{"compound": "In2GaBSb4", "space_group": "I-42m", "method": "hybrid DFT (HSE06)", "remark": "doubtful: the gap is so narrow that the bands may be inverted", "conduction-band effective mass [m₀]": 0.03}
{"compound": "Hg4Zn4SeSTe6", "space_group": "P1, #1", "method": "M08-SO", "calculated band gap Eg [eV]": 2.22}
{"compound": "VMoBr6", "space_group": "R-3", "method": "DFT-PBEsol", "DOS within ~0.2 eV of EF [states/eV per atom]": 0.649, "spin polarization P close to the Fermi level [%]": 99.96, "maximum local spin moment [Bohr magnetons]": 2.107}
{"compound": "TaCrPt6", "space_group": "P-6m2, #187", "method": "PBEsol+DMFT", "largest persistent d-electron local moment in the paramagnet [Bohr magnetons]": 3.750, "instantaneous d-shell moment (maximum over sites) [Bohr magnetons]": 3.948}
{"compound": "ZrTiSnS6", "space_group": "R-3, #148", "system": "R-3 atomic arrangement with 0% mixed pairs", "method": "HSE06+D3", "average volume per atom [A^3/atom]": 22.2}
{"compound": "Rh4CoSi2", "space_group": "R-3m, #166", "method": "MACE-MPA-0 (machine-learned potential)", "lowest Γ-point phonon frequency excluding acoustic modes (imaginary reported as negative) [cm^-1]": 135.8}
{"compound": "copper(II) molybdate-III", "space_group": "P-1, #2", "system": "(001)-plane biaxial strain: -2%", "method": "AM05", "DOS within ~0.4 eV of EF [states/eV per atom]": 0.410, "maximum local spin moment [Bohr magnetons]": 0.001}
{"compound": "VMo2PtS8", "space_group": "P2/m", "system": "on the lattice of VMo2PtSe8", "method": "r2SCAN+rVV10", "DOS within ~0.4 eV of EF [states/eV per atom]": 0.491, "spin polarization P close to the Fermi level [%]": 31.34, "maximum local spin moment [Bohr magnetons]": 1.320}
{"compound": "zinc telluride", "space_group": "P6_422, #181", "method": "QSGW", "calculated Eg (direct) [eV]": 1.754, "expt.": "ZnTe (zincblende, F-43m): band gap 2.3 eV"}
{"compound": "CdPbAsSb", "space_group": "I2_12_12_1, #24", "method": "OFR2", "calculated band gap Eg [eV]": 0.00}
{"compound": "La4SiSbSe2", "space_group": "Imma, #74", "method": "DFT-PBEsol", "E_f [eV atom⁻¹]": -1.50}
{"compound": "MgIn2ZnSn2", "space_group": "Ibam, #72", "method": "DFT (r2SCAN)", "density [g/cc]": 6.265, "mean NN distance [Å]": 2.921, "lattice parameter a [Å]": 6.175, "unit cell dimension b [Å]": 14.53, "cell parameter along the c axis [Å]": 6.578, "average nearest-neighbor distance at the 12-coordinate Zn site [Å]": 3.128}